Simulation summary

* Cl6 In1 Ti1 Tl2 [R-3]: PBEsol+SOC highest spin magnetic moment among all atomic sites 0.856 μ_B, maximum absolute site-resolved orbital moment m_orb 0.035 μ_B
* Al6 Co3 Cu2 Ni1 [Pm]: MACE-MPA-0 (machine-learned potential) vt (polycrystal) 3.477 km/s, Debye temperature from elastic constants 504.0 K
* Ga3 In3 S2 Te4 [Cm], substitutional Zn on the Ga site (Zn_Ga) (site 2 of 3), 1/9 substitution: r2SCAN+SOC theoretical largest energy gap near the Fermi level 1.016 eV, theoretical E_gap (HOMO-LUMO) 0.000 eV
* (110)-oriented Hg1 Mg1 Te2 surface [I-42d], 9.1 Å slab: HISS theoretical direct band gap 2.503 eV
* Ag1 S4 Sr1 Ta1 [P21/m]: DFT (PBEsol) E_f -1.05 eV/atom
* Au1 Ba1 Mg2 Si1 [I4mm]: DFT (PBEsol) theoretical electronic band gap 0.00 eV
* (010)-oriented Cd1 Hg1 Se3 Zn1 surface [Cm], 10.5 Å slab: DFT (PBEsol) VBM depth below vacuum 5.50 eV
* TiWB2 [Pmc21], (010) surface, 4.5 Å film: rev-vdW-DF2 density of states N(E) averaged over approximately EF ± 0.2 eV 0.548 states/eV per atom
* Cd1 Mg1 Se3 Zn1 [P3m1], neutral Mg-site vacancy (V_Mg) (site 2 of 2), 48-atom simulation cell, with respect to the elemental phases: PET-OMat-S+D3(BJ) (machine-learned potential) formation enthalpy 4.25 eV
* (010)-oriented As2 Sr3 surface [Immm], 11.9 Å slab: sX-LDA (remark: doubtful: it includes the strain energy of another functional's geometry) surface energy 0.46 J m⁻²
* Mo2 Ta3 W1 [Cmmm]: r2SCAN+SOC E_f -0.09 eV/atom
* Au4 Br8 Li3 Na1 [R-3m]: DFT (r2SCAN) mixing enthalpy with respect to R-3m LiAuBr2 and R-3m NaAuBr2 5.984 meV per atom
* Au2 Pt1 [P-3m1]: GAM density of states N(E) averaged over approximately EF ± 0.2 eV 0.416 states/eV per atom, average electron speed at the Fermi level 8.015 10⁵ m/s
* Ag1 Cu4 [P4/nmm], substitutional Co on the Cu site (Co_Cu) (site 3 of 4), with 6.25% cobalt: DFT (PBEsol) cell length a 2.698 Å, lattice constant c 17.02 Å, ⟨d⟩ from the doped site to its 12 NNs 2.614 Å, volume change per atom -0.370 %
* (010)-oriented K1 O4 Pt2 Rb1 surface [Amm2], 9.5 Å slab: TM density of states N(E) averaged over approximately EF ± 0.2 eV 0.545 states/eV per atom
* CaPd12 [P6/mmm], Co substituting for Pd (10-fold site), 1 in 36: DFT (r2SCAN) (remark: doubtful) net spin magnetisation per cell 7.664 μ_B
* (110)-oriented Si4 Ta1 W1 surface [P4/mmm], 11.4 Å slab: DFT (LDA) electron work function 4.48 eV
* (001)-oriented Cu1 Ga1 O1 S1 surface [P21/c], 14.7 Å slab: DFT (r2SCAN) VBM depth below vacuum 5.03 eV
* Ge2 Hf1 O8 Si1 [Pm], substitutional Ag on the Si site (Ag_Si), 1/4 substitution: DFT (r2SCAN) substitution energy 9.24 eV
* Al8 Co1 La2 [P4/mmm], neutral Al antisite on the La site (Al_La), 33-atom simulation cell, with respect to the elemental phases: r2SCAN+rVV10+SOC (remark: doubtful: it includes the strain energy of another functional's geometry) formation enthalpy 2.58 eV
* Ag7 Sn1 [Fm-3m], neutral Ag-site vacancy (V_Ag) (next to 10 Ag and 2 Sn), 32-atom supercell, Ag-rich conditions: r2SCAN+SOC (remark: doubtful: it includes the strain energy of another functional's geometry) formation enthalpy 0.68 eV
* (110)-oriented Cd1 Te2 Zn1 surface [Pmc21], 7.7 Å slab: SOGGA VBM depth below vacuum 5.17 eV
* LaRhP [P63/mmc], Se substituting for P, 1 in 8: DFT (r2SCAN) density of states N(E) averaged over approximately EF ± 0.4 eV 0.682 states/eV per atom
* Au3 Cu1, film, in (0001) orientation,, ~12 Å thick ({0001} of the parent hexagonal lattice), outermost Au replaced by Zn: DFT (PBEsol) theoretical electronic band gap 0.00 eV
* O2 Zn1 Zr4 [P21/m]: DFT (r2SCAN) density of states N(E) averaged over approximately EF ± 0.4 eV 0.466 states/eV per atom
* As2 Cs4 K1 Na1 [P-6m2]: MS1 me* 0.20 m0
* (11-20)-oriented S1 Sb2 Sc3 surface [P-3m1], 3.9 Å slab: DFT (LDA) density of states N(E) averaged over approximately EF ± 0.2 eV 0.525 states/eV per atom
* BaSr4Ca8 [C2/m], (100) surface, 18.9 Å film: MACE-MPA-0 (machine-learned potential) surface energy 0.41 J m⁻²
* HfZr2STe5 [Cm], sheet, 2 layers: TM electron work function 4.92 eV
* Nb1 Pt1 Si1 [Pnma]: r2SCAN+SOC density of states N(E) averaged over approximately EF ± 0.4 eV 0.525 states/eV per atom
* (110)-oriented F6 K1 Mn1 Rb1 surface [F-43m], 5.9 Å slab: DFT (r2SCAN) surface energy 0.19 J m⁻²
* Mg2AgGaSe4 [I-42m], (100) surface, 11.9 Å film: DFT (r2SCAN) electron affinity (EA) 4.67 eV